First-principles data

Crystal	System	Functional	Remark	Result
Sc in place of Ti at the interface of TiSi(111) on Si(001)	0.56×10¹⁴ per cm²	DFT-r2SCAN	an idealized interface; this method failed its lab check	ΔE_seg (TiSi bulk → interface) -0.69 eV; dopant-induced shift of the electron Schottky barrier 0.01 eV
Pnnm CuSe2(001) on 4H SiC(10-10)	-	r2SCAN+rVV10	-	shortest interatomic distance across the interface 2.00 angstrom; interfacial dipole 0.07 eV
ferroelectric orthorhombic HfO2(110)/half-Heusler VFeSb(110) heterointerface	-	r2SCAN+rVV10 with HSE06 band edges	-	valence-band offset (HfO2 minus VFeSb) -3.40 eV; conduction-band offset (HfO2 minus VFeSb) 1.20 eV
Zr3In on Si(110)	-	r2SCAN with HSE06 band edges	this method failed its lab check	n-type Schottky barrier height 0.42 eV; p-type Schottky barrier height 0.70 eV
a-SiO2/largely crystalline HfO2 with a layer of (Sr,Ba)Ox, Sr:Ba = 75:25	-	r2SCAN with HSE06's opening	a learned potential made the glass	calculated band gap of the slab 4.623 eV
P4/mmm MnIr(110) on I4/mmm Y2BiO2(101)	-	r2SCAN+rVV10	-	work of separation W_sep 1.89 J/m2; shortest interatomic distance across the interface 2.72 angstrom; contact potential difference Φ(MnIr) − Φ(Y2BiO2) 1.29 eV
Zn0.375Cd0.625Se/MgSe on Zn0.375Cd0.625Se(001)	-	HSE06 + SOC	-	conduction-band offset (MgSe minus Zn0.375Cd0.625Se) 1.052 eV; valence-band offset (Zn0.375Cd0.625Se minus MgSe) 0.837 eV; calculated bandgap of Zn0.375Cd0.625Se 1.630 eV; calculated bandgap of MgSe 3.518 eV
antifluorite Rh2P(100) on a tetragonal BaSrTi2O6(110) [perovskite (100)] substrate	-	r2SCAN+rVV10	this method failed a lab check: work of separation	work of separation W_sep 2.99 J/m2